Simulation summary

Crystal, Case, Method, "min. C-Ru interatomic distance, d_min [angstrom]", Bader charge of the C solute [e], "Increase in normal expansion over the pure, solute-free grain boundary [angstrom]"
C at the (11-24)[1-100] symmetric tilt boundary in hexagonal close-packed Ru, "interstitially segregated, 1.55 solute atoms per square nanometre", r2SCAN meta-GGA, 1.95, -0.77, 0.07